PtMn3S8 (R-3m), calculated at 600 K by r2SCAN+rVV10 → frequency at which the normalised accumulated lattice thermal conductivity reaches 50% 61 cm-1, frequency at which the normalised accumulated lattice thermal conductivity reaches 90% 116 cm-1
beta-PbO2 (P42/mnm), at 300 K by DFT (r2SCAN) → frequency at which the normalised accumulated lattice thermal conductivity reaches 50% 69 cm-1, frequency at which the normalised accumulated lattice thermal conductivity reaches 90% 178 cm-1